Computed values

| formula | space group | case | theory | remark | formation enthalpy [eV/atom] | measured |
|---|---|---|---|---|---|---|
| Ta4PtAl11 | C222, No. 21 | - | MACE-MPA-0 (machine-learned potential) | - | -0.38 | - |
| Ta3VO10 | Amm2, No. 38 | - | DFT-PBEsol | - | -2.67 | - |
| SrCa2MgSn2 | Pmn2_1, No. 31 | - | DFT-PBE | - | -0.50 | - |
| ilmenite TiFeO3 | R-3, No. 148 | - | DFT-PBEsol | doubtful: it includes the strain energy of another functional's geometry | -2.29 | formation enthalpy -1246.4 kJ/mol (298 K) |
| AuIn3 | Pm-3n, No. 223 | - | optB88-vdW | - | 0.00 | - |
| W2Se3Te | P-3m1 | P-3m1 order with 6% unlike pairs | PBE+D3(BJ) | - | -0.41 | - |
| ordered LiTa0.5Nb0.5O3 | R3, No. 146 | - | AM05 | doubtful: it includes the strain energy of another functional's geometry | -2.59 | - |
| TaVN2 | Pmm2, No. 25 | - | SevenNet-l3i5 (machine-learned potential) | - | -1.02 | - |
| orthorhombic LaYO3 | - | orthorhombic Pna2_1 symmetry before relaxation | MACE-MPA-0 (machine-learned potential) | - | -3.63 | - |
| HfPtSi | Pnma | - | AM05 | - | -1.19 | - |
| ordered PbZr0.5Ti0.5O3 | R3m, No. 160 | - | rSCAN | doubtful: it includes the strain energy of another functional's geometry | -2.69 | - |
| ordered PbSn0.5Ge0.5F4 | P4mm, No. 99 | - | vdW-DF | doubtful: it includes the strain energy of another functional's geometry | -2.39 | - |
| ThCr2Si2-type LaPd2As2 | - | - | revPBE | - | -0.87 | - |
| BaZrS3 | P3m1, No. 156 | - | MACE-MPA-0 (machine-learned potential) | - | -1.52 | - |
| LuAlO3 | R32, No. 155 | - | DFT-PBE | - | -3.08 | - |
| InGaScAlS6 | R3, No. 146 | - | DFT-PBE | doubtful: it includes the strain energy of another functional's geometry | -0.96 | - |
| WNbAlN3 | P-62c, No. 190 | - | vdW-DF-cx | doubtful: it includes the strain energy of another functional's geometry | -1.00 | - |
| Sn3S2Se4 | P-3m1 | - | r2SCAN+D3(BJ)+SOC | doubtful: it includes the strain energy of another functional's geometry | -0.47 | - |
| Li2Pd3SeO8 | R-3m, No. 166 | - | DFT-PBE | - | -0.74 | - |
| Pb2RuSnO6 | C2/m, No. 12 | - | MACE-MPA-0 (machine-learned potential) | - | -1.29 | - |
| TaNbO5 | P2/m | - | DFT-PBE | doubtful: it includes the strain energy of another functional's geometry | -2.76 | - |
| willemite-II Si3N4 | I-43d, No. 220 | - | DFT-PBE | doubtful: it includes the strain energy of another functional's geometry | -1.01 | Si3N4 (β, P63): formation enthalpy -827.8 kJ/mol |
| Ga4NPAs2 | R3m, No. 160 | - | PET-MAD-S 1.6 (machine-learned potential) | - | -0.28 | - |
| VFeO3 | R3, No. 146 | - | DFT-PBE | - | -1.73 | - |
| ReSTe | R3m, No. 160 | - | PBE+D3(BJ) | - | -0.10 | - |
| HfZrO4 | Pc | - | DFT-PBE | doubtful: it includes the strain energy of another functional's geometry | -3.63 | - |
| Li4Tl2CS | R-3m, No. 166 | - | DFT-PBE | - | -0.01 | - |
| ReMoSTe3 | P3m1, No. 156 | - | DFT-PBE | doubtful: it includes the strain energy of another functional's geometry | -0.10 | - |
| Ti2MoN3 | P-3m1, No. 164 | - | PET-OMAD-S (machine-learned potential) | - | -1.41 | - |
| TiRu3Al6 | Amm2, No. 38 | - | PBE+rVV10L | doubtful: it includes the strain energy of another functional's geometry | -0.52 | - |
| Ca4V3RuO12 | I4/mmm, No. 139 | - | PBE+U | - | -2.70 | - |
| CuCoNi2 | F-43m, No. 216 | - | AM05 | - | 0.15 | - |